Simulation summary

Formula	Symmetry	Case	Theory	Remark	Surface energy [J/m²]
HfZnN₂(110)	Pna2₁	-	r2SCAN	may be polar	1.80
Sb4(AsO4)(PO4)3	Cm	(111) surface	r²SCAN+rVV10	-	0.68
GeSe2	Fdd2	(001) surface	r²SCAN+rVV10	-	0.31
FeSc₆Te₂(101̄0)	P6̄2m	-	r2SCAN	-	0.79
Ni₃Zr₃N(100)	Fd3̄m	spin polarisation off	r2SCAN	-	2.27
Ti4MnBi2	I4/mcm	(110) surface, no spin	r2SCAN	-	0.85
ZrZnN₂(101)	I4₁/amd	-	r2SCAN	-	1.18
ordered Ta₂.₅Nb₂.₅Mo(010)	C2/m	-	r2SCAN	-	2.48
AlCdLa₃S₇(112̄1)	P6₃	-	r2SCAN	-	0.71
PdSi₁₅B₈P₈(112̄)	C2	-	r2SCAN	-	1.45
InNb₆Ta(211)	Pm3̄	-	r2SCAN	-	2.38
CaPd5Ge2	I4/mmm	(100) surface	r2SCAN	-	0.93